Computed values

Calculations on a neutral O atom on P's site in H-passivated InP(001) with a 2×2 reconstruction (every dimer bearing a single H, lateral cell area of 1.39 nm²) with r2SCAN+rVV10 (remark: this method missed its lab check; a structure isn't fully relaxed) yield a segregation energy from the ninth atomic layer to the top atomic layer (a threefold site next to one anion) (negative if favourable) of -0.41 eV.